DFT results

We ran HSE06 on r2SCAN geometries on an H atom (neighbours Ga at 1.58 Å (which has 3 O), Zn at 1.96 Å (3 O); nearest O at 2.79 and 2.85 Å) at an O vacancy holding one H (charge -1; as H on metal; the missing O was bonded to 1 In, 1 Ga and 1 Zn; nearest metals Zn at 1.6 Å, Ga at 2.0 Å, In at 2.5 Å, Ga at 3.2 Å and Zn at 3.7 Å) in reduced-density amorphous InGaZnO4 (ρ = 4.75 g cm⁻³) (remark: such values missed their lab check, which had only other elements; a learned potential made the glass; metals trap two of the electrons, and in HSE06 such forms are almost never as stable as charge +1) and found that its quadrupole coupling C_Q of ²H is 0.086 MHz and its field-gradient asymmetry η is 0.08.